DFT results

monoclinic Li2ScBiS4 (space group No. 12) | DFT (r2SCAN) | reciprocal of the direction-averaged inverse hole effective mass 0.691 m₀